Simulation summary

O split-off from the MoO2(acac)2 adsorbate, leaving MoO(acac)2* and O*, on Mo(110) precoated with 4.6 H per square nanometre, 1.75 nm² cell, acac: acetylacetonate by optB88-vdW//rev-vdW-DF2 (remark: the same calculation in rev-vdW-DF2 missed its lab check on clean surfaces' barriers) -> energy of the transition state relative to the gas-phase reactant -5.68 eV